## amorphous phase of InGaZnO₄ (3 K/ps quench), O atom (neighbours In at 2.10 Å (which has 5 O), In at 2.14 Å (6 O), In at 2.15 Å (6 O); 2.76 Å from the defect) at an O vacancy holding one H (charge +1; as H on metal; the missing O was bonded to 2 In and 1 Ga; nearest metals Ga at 1.9 Å, In at 2.0 Å, In at 2.4 Å, Ga at 3.3 Å and Zn at 3.4 Å)
r2SCAN results
remark: not checked against measurements; a learned potential made the glass; without the cell's charged background, about 0.2 eV higher per unit of positive charge; with the core hole its sign may differ
O 1s binding energy shift in the initial-state approximation, relative to the O mean in the pristine film: -0.13 eV
initial-state O 1s core-level shift (CLS) from the same atom's binding energy in the pristine structure: 0.33 eV

## amorphous multicomponent oxide with In, Ga and Zn cations in a mole ratio of 5:1:3, O atom (bonded to 3 In; to 4 In without the defect; 2.39 Å from the defect) at an O vacancy holding one H (charge +1; as H on metal; the missing O was bonded to 3 In and 1 Zn; nearest metals In at 1.9 Å, In at 2.5 Å, In at 2.5 Å, Zn at 2.6 Å and In at 3.3 Å)
r2SCAN results
remark: not checked against measurements; a learned potential made the glass; includes a lasting rearrangement of the glass; without the cell's charged background, about 0.2 eV higher per unit of positive charge; with the core hole its sign may differ
O 1s binding energy shift in the initial-state approximation, relative to the O mean in the pristine film: -0.80 eV
initial-state O 1s core-level shift (CLS) from the same atom's binding energy in the pristine structure: -0.19 eV

## amorphous In-Zn mixed oxide with a molar In-to-Zn ratio of 1:5, O atom (neighbours In at 2.10 Å (which has 5 O), Zn at 2.12 Å (4 O), In at 2.15 Å (6 O), In at 2.18 Å (5 O); 2.73 Å from the defect) at interstitial H (charge -1; as H on metal; nearest metals Zn at 1.7 Å, Zn at 1.9 Å, In at 2.5 Å, Zn at 2.6 Å and Zn at 2.7 Å)
r2SCAN results
remark: not checked against measurements; a learned potential made the glass; usually not the lowest form at this charge; without the cell's charged background, about 0.2 eV higher per unit of positive charge; with the core hole its sign may differ
O 1s binding energy shift in the initial-state approximation, relative to the O mean in the pristine film: 0.41 eV
initial-state O 1s core-level shift (CLS) from the same atom's binding energy in the pristine structure: 0.52 eV

## amorphous multicomponent oxide with In, Ga and Zn cations in a mole ratio of 4:2:3, O atom (bonded to 4 In; 2.52 Å from the defect) at interstitial H (charge -1; as H on metal; nearest metals In at 1.9 Å, In at 1.9 Å, Ga at 2.8 Å, Ga at 2.9 Å and In at 3.2 Å)
r2SCAN results
remark: not checked against measurements; a learned potential made the glass; usually not the lowest form at this charge; without the cell's charged background, about 0.2 eV higher per unit of positive charge; with the core hole its sign may differ
O 1s binding energy shift in the initial-state approximation, relative to the O mean in the pristine film: 0.20 eV
initial-state O 1s core-level shift (CLS) from the same atom's binding energy in the pristine structure: -0.24 eV

## amorphous multicomponent oxide with In, Ga and Zn cations in a mole ratio of 2:1:1, O atom (bonded to 3 In and 1 Ga; to 2 In and 1 Ga without the defect; 2.56 Å from the defect) at an O vacancy (charge +2; the missing O was bonded to 1 In and 2 Ga; nearest metals In at 2.0 Å, Ga at 2.6 Å, Ga at 2.7 Å, Zn at 3.1 Å and Zn at 3.3 Å)
r2SCAN results
remark: not checked against measurements; a learned potential made the glass; without the cell's charged background, about 0.2 eV higher per unit of positive charge; with the core hole its sign may differ
O 1s binding energy shift in the initial-state approximation, relative to the O mean in the pristine film: 0.44 eV
initial-state O 1s core-level shift (CLS) from the same atom's binding energy in the pristine structure: 0.68 eV

## Ga₂O₃ in the amorphous phase, O atom (bonded to 3 Ga; 2.93 Å from the defect) at an O vacancy holding one H (charge +1; as H on metal; the missing O was bonded to 3 Ga; nearest metals Ga at 1.8 Å, Ga at 2.0 Å, Ga at 2.3 Å, Ga at 3.1 Å and Ga at 3.2 Å)
r2SCAN results
remark: not checked against measurements; a learned potential made the glass; without the cell's charged background, about 0.2 eV higher per unit of positive charge; with the core hole its sign may differ
O 1s binding energy shift in the initial-state approximation, relative to the O mean in the pristine film: 0.28 eV
initial-state O 1s core-level shift (CLS) from the same atom's binding energy in the pristine structure: 0.08 eV

## amorphous multicomponent oxide with In, Ga and Zn cations in a mole ratio of 1:3:2, O atom (bonded to 2 Ga and 1 Zn; 3.69 Å from the defect) at an O vacancy (charge 0; the missing O was bonded to 1 In, 1 Ga and 1 Zn; nearest metals Zn at 1.7 Å, In at 2.0 Å, Ga at 2.6 Å, Zn at 3.2 Å and Ga at 3.6 Å)
r2SCAN results
remark: not checked against measurements; a learned potential made the glass; with the core hole its sign may differ
O 1s binding energy shift in the initial-state approximation, relative to the O mean in the pristine film: 0.23 eV
initial-state O 1s core-level shift (CLS) from the same atom's binding energy in the pristine structure: 0.04 eV

## amorphous In-Ga-Zn oxide (In:Ga:Zn = 1:1:2), O atom (bonded to 2 In, 1 Ga and 1 Zn; to 2 In and 1 Ga without the defect; 3.56 Å from the defect) at an O vacancy (charge 0; the missing O was bonded to 1 In, 1 Ga and 2 Zn; nearest metals Zn at 1.6 Å, Zn at 1.7 Å, In at 2.1 Å, Ga at 2.9 Å and Ga at 3.7 Å)
r2SCAN results
remark: not checked against measurements; a learned potential made the glass; includes a lasting rearrangement of the glass; with the core hole its sign may differ
O 1s binding energy shift in the initial-state approximation, relative to the O mean in the pristine film: 0.20 eV
initial-state O 1s core-level shift (CLS) from the same atom's binding energy in the pristine structure: 0.09 eV

## amorphous multicomponent oxide with In, Ga and Zn cations in a mole ratio of 1:2:1, O atom (bonded to 3 In and 1 Ga; 3.75 Å from the defect) at interstitial H (charge -1; as a hydroxyl; nearest metals Zn at 2.5 Å, Zn at 2.5 Å, Zn at 2.5 Å, Ga at 3.2 Å and Ga at 3.2 Å)
r2SCAN results
remark: not checked against measurements; a learned potential made the glass; metals trap two of the electrons, and in HSE06 such forms are almost never as stable as charge +1; includes a lasting rearrangement of the glass; without the cell's charged background, about 0.2 eV higher per unit of positive charge; with the core hole its sign may differ
O 1s binding energy shift in the initial-state approximation, relative to the O mean in the pristine film: 0.30 eV
initial-state O 1s core-level shift (CLS) from the same atom's binding energy in the pristine structure: -0.02 eV

## amorphous multicomponent oxide with In, Ga and Zn cations in a mole ratio of 2:1:2, O atom (bonded to 2 In and 1 Zn; 3.55 Å from the defect) at an O vacancy holding one H (charge -1; as H on metal; the missing O was bonded to 3 In and 1 Ga; nearest metals Ga at 1.6 Å, In at 2.2 Å, In at 2.4 Å, In at 2.5 Å and Ga at 3.4 Å)
r2SCAN results
remark: not checked against measurements; a learned potential made the glass; the structure isn't a minimum in HSE06; it may ionize in a larger cell; metals trap two of the electrons, and in HSE06 such forms are almost never as stable as charge +1; without the cell's charged background, about 0.2 eV higher per unit of positive charge; with the core hole its sign may differ
O 1s binding energy shift in the initial-state approximation, relative to the O mean in the pristine film: -0.39 eV
initial-state O 1s core-level shift (CLS) from the same atom's binding energy in the pristine structure: 0.00 eV

## amorphous In2O3, O atom (bonded to 4 In; 3.27 Å from the defect) at an O vacancy (charge +2; the missing O was bonded to 3 In; nearest metals In at 2.1 Å, In at 2.5 Å, In at 3.3 Å, In at 3.4 Å and In at 3.5 Å)
r2SCAN results
remark: not checked against measurements; a learned potential made the glass; includes a lasting rearrangement of the glass; without the cell's charged background, about 0.2 eV higher per unit of positive charge; with the core hole its sign may differ
O 1s binding energy shift in the initial-state approximation, relative to the O mean in the pristine film: -0.29 eV
initial-state O 1s core-level shift (CLS) from the same atom's binding energy in the pristine structure: -0.25 eV

## amorphous In-Ga-Zn oxide (In:Ga:Zn = 2:2:1), O atom (neighbours Ga at 1.86 Å (which has 4 O), In at 2.10 Å (5 O), In at 2.13 Å (6 O)), defect-free, quenched sample 5
r2SCAN results
remark: not checked against measurements; a learned potential made the glass
O 1s binding energy shift in the initial-state approximation, relative to the O mean in the pristine film: -0.15 eV

## amorphous multicomponent oxide with In, Ga and Zn cations in a mole ratio of 5:1:6, O atom (bonded to 2 In and 2 Zn; 3.94 Å from the defect) at interstitial H (charge +1; as a hydroxyl; nearest metals Zn at 2.6 Å, Zn at 2.6 Å, In at 2.6 Å, Zn at 2.8 Å and Zn at 2.8 Å)
r2SCAN results
remark: not checked against measurements; a learned potential made the glass; includes a lasting rearrangement of the glass; without the cell's charged background, about 0.2 eV higher per unit of positive charge; with the core hole its sign may differ
O 1s binding energy shift in the initial-state approximation, relative to the O mean in the pristine film: 0.18 eV
initial-state O 1s core-level shift (CLS) from the same atom's binding energy in the pristine structure: -0.03 eV

## amorphous In-Zn oxide (In:Zn = 1:3), O atom (bonded to 1 In and 3 Zn; 3.82 Å from the defect) at an O vacancy holding two H (charge +2; as one H on metal and a hydroxyl; the missing O was bonded to 3 In and 1 Zn; nearest metals Zn at 2.1 Å, In at 2.1 Å, In at 2.2 Å, In at 2.7 Å and Zn at 2.8 Å)
r2SCAN results
remark: not checked against measurements; a learned potential made the glass; without the cell's charged background, about 0.2 eV higher per unit of positive charge; with the core hole its sign may differ
O 1s binding energy shift in the initial-state approximation, relative to the O mean in the pristine film: 0.26 eV
initial-state O 1s core-level shift (CLS) from the same atom's binding energy in the pristine structure: 0.07 eV

## amorphous multicomponent oxide with In, Ga and Zn cations in a mole ratio of 10:1:1, O atom (bonded to 4 In; 2.82 Å from the defect) at interstitial H (charge +1; as a hydroxyl; nearest metals Zn at 2.4 Å, In at 2.6 Å, Ga at 2.6 Å, In at 2.7 Å and In at 2.8 Å)
r2SCAN results
remark: not checked against measurements; a learned potential made the glass; without the cell's charged background, about 0.2 eV higher per unit of positive charge; with the core hole its sign may differ
O 1s binding energy shift in the initial-state approximation, relative to the O mean in the pristine film: 0.30 eV
initial-state O 1s core-level shift (CLS) from the same atom's binding energy in the pristine structure: 0.04 eV

## amorphous multicomponent oxide with In, Ga and Zn cations in a mole ratio of 3:1:2, O atom (bonded to 1 Ga and 3 Zn; 2.72 Å from the defect) at interstitial H (charge -1; as H on metal; nearest metals In at 1.7 Å, Zn at 2.4 Å, Zn at 2.4 Å, Zn at 2.5 Å and In at 2.8 Å)
r2SCAN results
remark: not checked against measurements; a learned potential made the glass; usually not the lowest form at this charge; without the cell's charged background, about 0.2 eV higher per unit of positive charge; with the core hole its sign may differ
O 1s binding energy shift in the initial-state approximation, relative to the O mean in the pristine film: -0.08 eV
initial-state O 1s core-level shift (CLS) from the same atom's binding energy in the pristine structure: -0.02 eV

## amorphous In-Ga mixed oxide with a molar In-to-Ga ratio of 1:1, O atom (bonded to 3 Ga; 2.65 Å from the defect) at interstitial H (charge +1; as a hydroxyl; nearest metals Ga at 2.3 Å, Ga at 2.3 Å, Ga at 2.5 Å, Ga at 2.9 Å and In at 3.2 Å)
r2SCAN results
remark: not checked against measurements; a learned potential made the glass; without the cell's charged background, about 0.2 eV higher per unit of positive charge; with the core hole its sign may differ
O 1s binding energy shift in the initial-state approximation, relative to the O mean in the pristine film: -0.04 eV
initial-state O 1s core-level shift (CLS) from the same atom's binding energy in the pristine structure: 0.20 eV

## amorphous In-Ga oxide (In:Ga = 2:1), O atom (neighbours Ga at 1.79 Å (which has 4 O), Ga at 1.80 Å (4 O); 2.17 Å from the defect) at an O vacancy holding one H (charge +1; as H on metal; the missing O was bonded to 2 In and 1 Ga; nearest metals In at 1.9 Å, In at 2.1 Å, Ga at 2.6 Å, Ga at 3.1 Å and Ga at 3.3 Å)
r2SCAN results
remark: not checked against measurements; a learned potential made the glass; without the cell's charged background, about 0.2 eV higher per unit of positive charge; with the core hole its sign may differ
O 1s binding energy shift in the initial-state approximation, relative to the O mean in the pristine film: -0.80 eV
initial-state O 1s core-level shift (CLS) from the same atom's binding energy in the pristine structure: -0.93 eV

## amorphous In-Ga mixed oxide with a molar In-to-Ga ratio of 1:5, O atom (bonded to 1 In and 3 Ga; to 1 In and 2 Ga without the defect; 2.07 Å from the defect) at an O vacancy holding one H (charge -1; as H on metal; the missing O was bonded to 3 Ga; nearest metals Ga at 2.1 Å, Ga at 2.2 Å, Ga at 2.3 Å, Ga at 3.1 Å and Ga at 3.7 Å)
r2SCAN results
remark: not checked against measurements; a learned potential made the glass; metals trap two of the electrons, and in HSE06 such forms are almost never as stable as charge +1; includes a lasting rearrangement of the glass; without the cell's charged background, about 0.2 eV higher per unit of positive charge; with the core hole its sign may differ
O 1s binding energy shift in the initial-state approximation, relative to the O mean in the pristine film: -0.11 eV
initial-state O 1s core-level shift (CLS) from the same atom's binding energy in the pristine structure: 0.20 eV

## amorphous In-Ga mixed oxide with a molar In-to-Ga ratio of 1:2, O atom (bonded to 3 Ga; 3.01 Å from the defect) at an O vacancy holding two H (charge +2; as one H on metal and a hydroxyl; the missing O was bonded to 4 Ga; nearest metals Ga at 1.8 Å, Ga at 2.0 Å, Ga at 2.2 Å, Ga at 2.2 Å and Ga at 3.3 Å)
r2SCAN results
remark: not checked against measurements; a learned potential made the glass; without the cell's charged background, about 0.2 eV higher per unit of positive charge; with the core hole its sign may differ
O 1s binding energy shift in the initial-state approximation, relative to the O mean in the pristine film: -0.19 eV
initial-state O 1s core-level shift (CLS) from the same atom's binding energy in the pristine structure: -0.02 eV

## amorphous multicomponent oxide with In, Ga and Zn cations in a mole ratio of 1:3:6, O atom (bonded to 2 Ga and 2 Zn; 3.84 Å from the defect) at interstitial H (charge +1; as a hydroxyl; nearest metals Zn at 2.4 Å, Zn at 2.5 Å, Zn at 2.5 Å, Zn at 2.6 Å and Ga at 2.8 Å)
r2SCAN results
remark: not checked against measurements; a learned potential made the glass; without the cell's charged background, about 0.2 eV higher per unit of positive charge; with the core hole its sign may differ
O 1s binding energy shift in the initial-state approximation, relative to the O mean in the pristine film: 0.55 eV
initial-state O 1s core-level shift (CLS) from the same atom's binding energy in the pristine structure: 0.05 eV

## amorphous In-Ga-Zn oxide (In:Ga:Zn = 1:4:1), O atom (neighbours Ga at 1.82 Å (which has 3 O), Ga at 1.84 Å (4 O); 2.78 Å from the defect) at an O vacancy (charge 0; the missing O was bonded to 1 In and 2 Ga; nearest metals Ga at 1.6 Å, Ga at 1.7 Å, In at 2.0 Å, Ga at 3.0 Å and Ga at 3.3 Å)
r2SCAN results
remark: not checked against measurements; a learned potential made the glass; with the core hole its sign may differ
O 1s binding energy shift in the initial-state approximation, relative to the O mean in the pristine film: -0.24 eV
initial-state O 1s core-level shift (CLS) from the same atom's binding energy in the pristine structure: -0.21 eV

## amorphous In-Zn mixed oxide with a molar In-to-Zn ratio of 1:2, O atom (bonded to 2 In and 2 Zn; 3.16 Å from the defect) at an O vacancy holding one H (charge +1; as H on metal; the missing O was bonded to 4 In; nearest metals In at 1.9 Å, In at 2.2 Å, In at 2.5 Å, Zn at 2.9 Å and In at 2.9 Å)
r2SCAN results
remark: not checked against measurements; a learned potential made the glass; without the cell's charged background, about 0.2 eV higher per unit of positive charge; with the core hole its sign may differ
O 1s binding energy shift in the initial-state approximation, relative to the O mean in the pristine film: 0.12 eV
initial-state O 1s core-level shift (CLS) from the same atom's binding energy in the pristine structure: 0.23 eV

## amorphous multicomponent oxide with In, Ga and Zn cations in a mole ratio of 3:1:1, O atom (bonded to 3 In and 1 Zn; 2.91 Å from the defect) at an O vacancy (charge 0; the missing O was bonded to 4 In; nearest metals In at 1.9 Å, In at 2.0 Å, In at 2.6 Å, In at 2.6 Å and In at 3.6 Å)
r2SCAN results
remark: not checked against measurements; a learned potential made the glass; with the core hole its sign may differ
O 1s binding energy shift in the initial-state approximation, relative to the O mean in the pristine film: 0.12 eV
initial-state O 1s core-level shift (CLS) from the same atom's binding energy in the pristine structure: 0.18 eV

## amorphous In-Zn mixed oxide with a molar In-to-Zn ratio of 2:1, O atom (bonded to 4 In; 2.88 Å from the defect) at an O vacancy (charge 0; the missing O was bonded to 3 In; nearest metals In at 1.7 Å, In at 1.8 Å, In at 2.8 Å, In at 3.3 Å and In at 3.7 Å)
r2SCAN results
remark: not checked against measurements; a learned potential made the glass; with the core hole its sign may differ
O 1s binding energy shift in the initial-state approximation, relative to the O mean in the pristine film: 0.64 eV
initial-state O 1s core-level shift (CLS) from the same atom's binding energy in the pristine structure: -0.10 eV

## amorphous multicomponent oxide with In, Ga and Zn cations in a mole ratio of 1:1:4, O atom (bonded to 1 Ga and 3 Zn; 3.40 Å from the defect) at interstitial H (charge +1; as a hydroxyl; nearest metals Zn at 2.4 Å, Zn at 2.4 Å, Zn at 2.5 Å, Zn at 2.7 Å and Zn at 2.8 Å)
r2SCAN results
remark: not checked against measurements; a learned potential made the glass; without the cell's charged background, about 0.2 eV higher per unit of positive charge; with the core hole its sign may differ
O 1s binding energy shift in the initial-state approximation, relative to the O mean in the pristine film: 0.35 eV
initial-state O 1s core-level shift (CLS) from the same atom's binding energy in the pristine structure: 0.06 eV

## amorphous In-Zn oxide (In:Zn = 1:1), O atom (bonded to 3 In and 1 Zn; 2.69 Å from the defect) at interstitial H (charge +1; as a hydroxyl; nearest metals In at 2.5 Å, In at 2.7 Å, In at 2.7 Å, Zn at 2.8 Å and Zn at 2.9 Å)
r2SCAN results
remark: not checked against measurements; a learned potential made the glass; includes a lasting rearrangement of the glass; without the cell's charged background, about 0.2 eV higher per unit of positive charge; with the core hole its sign may differ
O 1s binding energy shift in the initial-state approximation, relative to the O mean in the pristine film: -0.04 eV
initial-state O 1s core-level shift (CLS) from the same atom's binding energy in the pristine structure: 0.02 eV

## amorphous multicomponent oxide with In, Ga and Zn cations in a mole ratio of 2:1:3, O atom (bonded to 1 In, 1 Ga and 2 Zn; 3.70 Å from the defect) at interstitial H (charge -1; as H on metal; nearest metals Zn at 1.7 Å, In at 2.0 Å, Zn at 3.0 Å, In at 3.0 Å and Zn at 3.5 Å)
r2SCAN results
remark: not checked against measurements; a learned potential made the glass; usually not the lowest form at this charge; without the cell's charged background, about 0.2 eV higher per unit of positive charge; with the core hole its sign may differ
O 1s binding energy shift in the initial-state approximation, relative to the O mean in the pristine film: 0.56 eV
initial-state O 1s core-level shift (CLS) from the same atom's binding energy in the pristine structure: -0.07 eV